We ran HSE06 on r2SCAN geometries on an H atom (of a hydroxyl; nearest O at 0.975 and 2.34 Å; its O has Ga at 1.89 Å (which has 4 O), In at 2.31 Å (4 O)) at interstitial H (charge -1; as a hydroxyl; nearest metals Ga at 2.5 Å, In at 2.8 Å, Zn at 3.1 Å, Ga at 3.2 Å and Zn at 5.4 Å) in reduced-density amorphous InGaZnO4 (ρ = 5.24 g cm⁻³) (remark: such values missed their lab check, which had only other elements; a learned potential made the glass; it may ionize in a larger cell; metals trap two of the electrons, and in HSE06 such forms are almost never as stable as charge +1; includes a lasting rearrangement of the glass) and found that its nuclear quadrupole coupling constant C_Q of ²H is 0.272 MHz and its η_Q is 0.04.